Calculated properties

Calculations on Co5GaS8 (F-43m) with r2SCAN meta-GGA yield a formation energy of -0.6 eV atom⁻¹.

With r2SCAN meta-GGA, we obtain for HoMoO4F (P21/c) a formation energy of -3.1 eV atom⁻¹.

Calculations on Sr5V3O13 (P63/m) with r2SCAN meta-GGA yield a formation energy of -3.0 eV atom⁻¹.

With r2SCAN meta-GGA, we obtain for BaAgB3S6 (Cc) a formation energy of -0.9 eV atom⁻¹.